Simulation summary

Task: estimate the transition-state theory on optB88-vdW//r2SCAN+rVV10 result for the reaction [C4H11O3Si]H* + Hf(NMe2)4 → [C4H11O3Si]Hf(NMe2)3* + HNMe2 (Hf(NMe2)4 = tetrakis(dimethylamido)hafnium) at a full inhibitor layer of butyltrihydroxysilane (bound by Si(nBu)(OH)3 → SiC4H11O3* + ½ H2; 5.1 per nm²) on bare Ru(0001) (1.57 nm² cell, gas at 10 Pa) (remark: not checked against measurements; a product has no bond to the surface, and might desorb; an unconfirmed saddle; with estimated vibrations).
Answer: log k_b (base 10, backward reaction, s⁻¹) at 250 °C 7.0

Q: What does transition-state theory on optB88-vdW//r2SCAN+rVV10 give for the reaction Ru(dmbd)(CO)3 → C9H9O3Ru* + H* (by C-H scission; Ru(dmbd)(CO)3 = tricarbonyl(2,3-dimethylbutadiene)ruthenium) on bare NiSi(010), in the setting Pnma, whose b is the shortest axis (1.13 nm² cell, gas at 10 Pa) (remark: r2SCAN+rVV10 missed its lab check on sticking probabilities; a lower path may exist; a lower, reacted state exists; the slab has a lower form)?
A: The log k_b (base 10, backward reaction, s⁻¹) at 250 °C is 3.0 and the log10 of the reactive sticking coefficient at 250 °C is -1.5.